Computed values

GAM gives the tetragonal Al₄CrRu₅ (110) surface (P4/mmm, #123) (8.4 Å thin film) (remark: doubtful: it includes the strain energy of another functional's geometry) a surface energy of 2.71 J/m².

DFT (PBEsol) gives the orthorhombic AsRu₆Ti₅ (001) surface (Immm, #71) (19.3 Å thin film) a surface energy of 2.92 J/m².

r2SCAN meta-GGA predicts that the tetragonal AgPt (110) surface (P4/nmm, #129) (7.9 Å thin film) has a surface energy of 1.49 J/m².

HSE06 hybrid DFT gives the orthorhombic MgY₂ (001) surface (Cmcm, #63) (5.4 Å thin film) (remark: doubtful: it includes the strain energy of another functional's geometry) a surface energy of 0.92 J/m².

HSE06 hybrid DFT predicts that the (110) surface of TiVMoCo (F-43m) (10.5 Å film) (remark: doubtful: it includes the strain energy of another functional's geometry) has a surface energy of 2.93 J/m².

r2SCAN meta-GGA predicts that the tetragonal Ga₅Mn₂Ti (100) surface (I4/mmm, #139) (7.6 Å thin film) (remark: doubtful) has a surface energy of 1.31 J/m².

HSE06 hybrid DFT gives the tetragonal Ru₂Si₂Yb (100) surface (I4/mmm, #139) (4.1 Å thin film) (remark: doubtful: it includes the strain energy of another functional's geometry) a surface energy of 2.17 J/m².

HSE06 hybrid DFT gives the (001) surface of PdCuSn (I4/mmm) (20.3 Å film) (remark: doubtful: it includes the strain energy of another functional's geometry) a surface energy of 0.83 J/m².

r2SCAN meta-GGA gives the tetragonal Mg₅Ni (110) surface (P4/mmm, #123) (8.8 Å thin film) a surface energy of 0.94 J/m².

MS0 predicts that the monoclinic ordered InP₀.₅Sb₀.₅ (010) surface (P2₁/m, #11) (11.0 Å thin film) (remark: doubtful: it includes the strain energy of another functional's geometry) has a surface energy of 0.42 J/m².

rigid-ion Morse (force field) gives the pseudobrookite O₅Sc₂Ti (010) surface (10.2 Å thin film) a surface energy of 1.57 J/m².

vdW-DF predicts that the hexagonal AsAuLa (11-20) surface (P6₃/mmc, #194) (6.6 Å thin film) (remark: doubtful: it includes the strain energy of another functional's geometry) has a surface energy of 0.69 J/m².

PET-MAD-S 1.6 (machine-learned potential) gives the monoclinic BrF₂HgRb (110) surface (P2₁/m, #11) (11.7 Å thin film) a surface energy of 0.15 J/m².

r2SCAN meta-GGA predicts that the tetragonal Ga₅MoSc₂ (100) surface (I4mm, #107) (6.1 Å thin film) has a surface energy of 1.34 J/m².

DFT (PBEsol) predicts that the orthorhombic In₂O₈SnTe (010) surface (Cmmm, #65) (10.5 Å thin film) has a surface energy of 0.56 J/m².

PET-MAD-S 1.6 (machine-learned potential) predicts that the orthorhombic Ba₃Ge₄ (100) surface (Immm, #71) (8.5 Å thin film) has a surface energy of 0.50 J/m².

MACE-MPA-0 (machine-learned potential) gives the monoclinic Ni₇Zr₂ (001) surface (C2/m, #12) (11.9 Å thin film) a surface energy of 2.16 J/m².

PET-OMAD-S (machine-learned potential) gives the monoclinic Au₂Ge₂Sr₃ (001) surface (C2/m, #12) (7.2 Å thin film) a surface energy of 0.79 J/m².

HSE06 hybrid DFT gives the monoclinic HfNTi (001) surface (C2/m, #12) (9.7 Å thin film) (remark: doubtful: it includes the strain energy of another functional's geometry) a surface energy of 1.92 J/m².

SevenNet-0 (machine-learned potential) predicts that the orthorhombic MoNi₂ (001) surface (Cmcm, #63) (10.4 Å thin film) has a surface energy of 2.08 J/m².

HSE06 hybrid DFT predicts that the hexagonal CaPbZn (10-10) surface (P6₃mc, #186) (12.2 Å thin film) (remark: doubtful: it includes the strain energy of another functional's geometry) has a surface energy of 1.00 J/m².

SevenNet-0 (machine-learned potential) gives the tetragonal IrNb₅Rh₄ (110) surface (P4/mmm, #123) (4.0 Å thin film) a surface energy of 1.69 J/m².

r2SCAN+SOC gives the monoclinic AsSc₃Te (100) surface (P2₁/m, #11) (19.2 Å thin film) a surface energy of 0.99 J/m².

MS1 predicts that the (100) surface of CoPt3Ni2 (C2/m) (12.9 Å film) (remark: doubtful: it includes the strain energy of another functional's geometry) has a surface energy of 1.35 J/m².

HSE03+SOC predicts that the (001) surface of BaIrIn2 (Cmcm) (8.1 Å film) (remark: doubtful: it includes the strain energy of another functional's geometry) has a surface energy of 0.77 J/m².

r2SCAN meta-GGA gives the tetragonal FeRh₂Ti₃ (110) surface (P4/mmm, #123) (4.1 Å thin film) a surface energy of 2.15 J/m².

DFT (PBEsol) predicts that the monoclinic CdPb₂SeTe₂ (110) surface (C2/m, #12) (4.2 Å thin film) has a surface energy of 0.27 J/m².

r2SCAN+rVV10 predicts that the cubic AlCoCuTa (110) surface (F-43m, #216) (6.3 Å thin film) has a surface energy of 2.52 J/m².

r2SCAN+D3(BJ)-ATM gives the tetragonal Al₅Pd₂Zr (100) surface (I4/mmm, #139) (6.1 Å thin film) a surface energy of 1.93 J/m².

HSE06 hybrid DFT predicts that the (001) surface of CaIr4Si2 (P42/mnm) (7.6 Å film) (remark: doubtful: it includes the strain energy of another functional's geometry) has a surface energy of 2.41 J/m².

vdW-DF-C09 gives the tetragonal GeOSc (100) surface (P4/nmm, #129) (9.2 Å thin film) (remark: doubtful: it includes the strain energy of another functional's geometry) a surface energy of 1.28 J/m².

WC gives the hexagonal AgBaBi (11-20) surface (P6₃/mmc, #194) (9.8 Å thin film) (remark: doubtful: it includes the strain energy of another functional's geometry) a surface energy of 0.72 J/m².